- tantalum carbide (100)/hexagonal boron nitride (0001) interface: r²SCAN+rVV10 with HSE06 band edges (remark: this method failed a lab check: a barrier's change between two metals on one substrate) electron barrier 1.79 eV, hole barrier 3.73 eV
- tantalum(111)/cesium hexachlorostannate (111) interface, fit 3: r²SCAN+rVV10 shortest distance across 2.41 Å, interface dipole 0.358 eV
- indium(101)/hexagonal yttrium disilicide (10-10) interface: r²SCAN+rVV10 work of separation 1.31 J/m², shortest distance across 2.72 Å, contact potential -0.556 eV
- gallium arsenide (110)/silica(100) (P4_12_12) interface: r²SCAN+rVV10 shortest distance across 1.83 Å
- amorphous SiO2/HfO2 with an oxide layer of 75% Te and 25% La: r2SCAN (remark: a learned potential made the glass) threshold shift -0.716 V, added thickness 3.47 Å, energy per cation from its crystalline oxide -0.390 eV
- hexagonal silicon nitride (10-10)/hexagonal boron nitride (0001) interface: r²SCAN+rVV10 work of separation 0.580 J/m², shortest distance across 1.99 Å, interface dipole 1.73 eV
- PtSeTe on BiOBr: r²SCAN+rVV10 with HSE06 band edges (remark: unreliable, as it has next to no gap) electron barrier from the lower sheet into the upper 1.12 eV
- calcium sulfide (100)/copper cadmium tin sulfide (001) interface: r²SCAN+rVV10 work of separation 0.705 J/m², shortest distance across 2.29 Å, interface dipole -0.842 eV
- Ge2O7Sc2 (P2_1/c): r2SCAN net moment 0.00 μB per atom
- zinc-blende boron nitride (110)/rhodium(III) oxide (100) interface, fit 2: r²SCAN+rVV10 work of separation 1.58 J/m², shortest distance across 1.43 Å, interface dipole 1.28 eV
- platinum(111)/aluminum diboride (10-11) interface: r²SCAN+rVV10 work of separation 4.12 J/m², shortest distance across 2.08 Å, contact potential 1.31 eV
- ditellurium pentoxide (001)/monoclinic hafnium oxide (10-1) heterojunction: r²SCAN+rVV10 with HSE06 band edges valence offset (film less substrate) -0.415 eV, conduction offset (film less substrate) -2.75 eV
- zinc telluride (110)/rubidium germanium iodide (110) heterojunction: r²SCAN+rVV10 with HSE06 band edges valence offset (film less substrate) 0.0507 eV, conduction offset (film less substrate) 1.73 eV
- silver(111)/tellurium trioxide (01-12) interface, fit 4: r²SCAN+rVV10 (remark: this method failed a lab check: work of separation) work of separation 2.44 J/m²
- zirconium dodecaboride (110)/ruthenium diantimonide (110) interface: r²SCAN+rVV10 with HSE06 band edges (remark: this method failed a lab check: a barrier's change between two metals on one substrate) electron barrier -0.0253 eV, hole barrier 0.547 eV
- rhombohedral barium titanate (11-20)/aluminum fluoride (10-14) heterojunction: r²SCAN+rVV10 with HSE06 band edges valence offset (film less substrate) 3.90 eV, conduction offset (film less substrate) -3.18 eV
- Sr2YNbO6 (P21/c): r2SCAN shear modulus 78 GPa, Young's modulus 198 GPa
- Im-3m Nb(110) on F-43m TiNiSn(110): r²SCAN+rVV10 with HSE06 band edges (remark: this method failed a lab check: a barrier's change between two metals on one substrate) electron barrier 0.0742 eV, hole barrier 0.521 eV
- nickel(II) sulfide (11-20)/platinum tetrafluoride (010) interface: r²SCAN+rVV10 with HSE06 band edges (remark: this method failed a lab check: a barrier's change between two metals on one substrate) electron barrier 0.974 eV, hole barrier 2.33 eV
- LaZn(100)/zinc indium telluride (100) interface: r²SCAN+rVV10 with HSE06 band edges (remark: this method failed a lab check: a barrier's change between two metals on one substrate) electron barrier 0.444 eV, hole barrier 1.00 eV
- indium aluminum oxide (In2Al4O9) (P-3c1): evGW0 calculated band gap 6.36 eV
- barium bismuth tantalum oxide (BaBi2Ta2O9) (I4/mmm): r2SCAN net moment 0.00 μB per atom
- molybdenum phosphide (0001)/strontium manganite (111) interface: r²SCAN+rVV10 with HSE06 band edges (remark: this method failed a lab check: a barrier's change between two metals on one substrate) electron barrier 0.116 eV, hole barrier 1.83 eV
- Im-3m Li(110) on P-31c Ti6O(0001), fit 4: r²SCAN+rVV10 work of separation 1.92 J/m², shortest distance across 2.91 Å, contact potential -1.46 eV
- cubic gallium nitride (110)/iron monosilicide (110) interface: r²SCAN+rVV10 work of separation 3.10 J/m², shortest distance across 1.74 Å, interface dipole -1.02 eV
- β-(InxGa1−x)2O3 (x = 0.125)–β-(AlxGa1−x)2O3 (x = 0.375) heterointerface on β-Ga2O3(001): a dielectric-dependent hybrid + SOC electron barrier from the first layer into the second 0.815 eV, calculated first layer's gap 4.86 eV, calculated second layer's gap 5.71 eV
- tin(101)/YZn(111) interface, fit 4: r²SCAN+rVV10 work of separation 2.16 J/m², shortest distance across 2.71 Å, contact potential 1.81 eV
- P4bm Ba2TiSi2O8(110) on I-42d CuGaS2(101): r²SCAN+rVV10 work of separation 1.05 J/m², shortest distance across 1.84 Å, interface dipole -0.701 eV
- silicon carbide (110) (F-43m)/platinum diarsenide (110) heterojunction, fit 2: r²SCAN+rVV10 with HSE06 band edges valence offset (film less substrate) -0.768 eV, conduction offset (film less substrate) 0.741 eV
- Pm-3m Na3OCl(100) on P-4m2 InGaSb2(100) [zincblende (110)], fit 4: r²SCAN+rVV10 work of separation 1.08 J/m², shortest distance across 1.82 Å, interface dipole -2.51 eV
- zinc indium selenide (100)/calcium zirconate (010) heterojunction: r²SCAN+rVV10 with HSE06 band edges valence offset (film less substrate) -0.229 eV, conduction offset (film less substrate) -4.05 eV
- P212121 BaSiO3(001) on P63/mmc Na3Sb(0001): r²SCAN+rVV10 work of separation 0.666 J/m², shortest distance across 2.16 Å, interface dipole -0.352 eV